DFT results

compound & case & theory & remark & lower limit of log10 of the uptake rate on TiN(100) over that on Si$_3$N$_4$ at 150 °C & lower limit of log10 of the uptake rate on TiN(100) over that on Si$_3$N$_4$ at 250 °C & lower limit of log10 of the uptake rate on TiN(100) over that on Si$_3$N$_4$ at 350 °C & upper limit of lg(R_TiN(100)/R_Si$_3$N$_4$) at T = 150 °C & upper limit of lg(R_TiN(100)/R_Si$_3$N$_4$) at T = 250 °C & upper limit of lg(R_TiN(100)/R_Si$_3$N$_4$) at T = 350 °C \\
\hline
bare TiN(100) versus amorphous Si3N4 with 4.3 NH2 and 4.3 NH per nm² & initial uptake of (1-ethyl-1,4-cyclohexadiene)(ethylbenzene)ruthenium after the inhibitor aniline (100 Pa; a layer with a one-molecule gap in each cell wherever it stays), precursor at 10 Pa & transition-state theory on rev-vdW-DF2//r2SCAN+rVV10 (no better than guessing on published processes) & this method missed its lab check on sticking probabilities; first steps on ideal surfaces, not a film's selectivity; one patch of a glass that a learned potential made; the limits are for a further step that takes 1 s or no time; the slab has a lower form; this approach missed its lab check on selectivity; uptake on Si3N4 is rough; uptake on TiN(100) is rough & -12.0 & -9.4 & -7.7 & -5.9 & -5.2 & -4.7 \\